{"compound": "carbon", "space_group": "#227", "system": "Mg_C-Ge_C pair, charge +1, spin 1/2, about Cs symmetry, nucleus: C with 4 C at 1.49 to 1.54 Å, 2.42 Å from the atom with the most spin", "method": "PBEsol on HSE06 geometries", "¹³C isotropic hyperfine parameter a_iso [MHz]": 3.76, "b(¹³C) (where A∥ = a + 2b) [MHz]": 2.03, "N↑ − N↓ in the atom's Voronoi cell [electrons]": 0.013}
{"compound": "monoclinic zirconium(IV) oxide", "system": "Nb_Zr-C_O pair, charge -2, spin 1/2, on the O site with 4 Zr at a mean 2.21 Å, about C1 symmetry, nucleus: C with 1 Nb at 2.02 Å and 3 Zr at 2.15 to 2.21 Å, part of the defect, 2.02 Å from the atom with the most spin", "method": "PBEsol on HSE06 geometries", "¹³C isotropic hyperfine parameter a_iso [MHz]": -9.69, "b(¹³C) (where A∥ = a + 2b) [MHz]": 2.61, "N↑ − N↓ in the atom's Voronoi cell [electrons]": 0.012}
{"compound": "4H-SiC", "space_group": "P63mc", "system": "interstitial Pt, 4H polytype, charge +1, spin 1/2, about C1 symmetry, nucleus: C with 3 Si at 1.79 to 2.17 Å and 1 Pt at 1.93 Å, with the most spin", "method": "HSE06", "¹³C isotropic hyperfine parameter a_iso [MHz]": 80.4, "b(¹³C) (where A∥ = a + 2b) [MHz]": 46.4, "N↑ − N↓ in the atom's Voronoi cell [electrons]": 0.500, "net s-electron spin within the atom's projector augmented-wave sphere [electrons]": 0.020, "Np↑ − Np↓ in the atom's PAW sphere [electrons]": 0.259}
{"compound": "sapphire (aluminum(III) oxide)", "system": "Mg_Al-C_Al pair, charge +2, spin 1, about C1 symmetry, nucleus: C with 3 O at 1.29 to 1.30 Å, part of the defect, 2.83 Å from the atom with the most spin", "method": "r2SCAN on HSE06 geometries", "remark": "in a test radical the isotropic part was over 25% off the all-electron value", "¹³C isotropic hyperfine parameter a_iso [MHz]": 0.02, "b(¹³C) (where A∥ = a + 2b) [MHz]": 0.52}
{"compound": "wurtzite aluminium nitride", "space_group": "#186", "system": "Mg_Al-C_N pair, charge -1, spin 1/2, about C3v symmetry, nucleus: C with 3 Al at 1.91 Å and 1 Mg at 2.16 Å, part of the defect and with the most spin", "method": "HSE06", "¹³C isotropic hyperfine parameter a_iso [MHz]": 28.1, "b(¹³C) (where A∥ = a + 2b) [MHz]": 59.2, "N↑ − N↓ in the atom's Voronoi cell [electrons]": 0.675, "net s-electron spin within the atom's projector augmented-wave sphere [electrons]": 0.016, "Np↑ − Np↓ in the atom's PAW sphere [electrons]": 0.331}